First-principles data

* GeBiSbTe4, ultrathin sheet, in-plane εxx = εyy = +3.6%: HSE06 calculated band gap 0.33 eV
* Mg2Pb3GeSn2Se8 (C2/m): r²SCAN calculated smallest direct gap 0.334 eV
* YPt2Sn (P63/mmc, No. 194), -3% strain applied along the [1-100] axis: r²SCAN lattice constant a 4.443 Å, lattice constant c 9.180 Å, density 12.38 g/cm³, mean distance to the nearest neighbour 2.753 Å, shortest distance from Y to its first shell of neighbours 2.940 Å, longest distance from Y to its first shell of neighbours 3.120 Å
* ordered Si0.5Sn0.5 (P3m1, No. 156): LDA volume 26.3 Å³/atom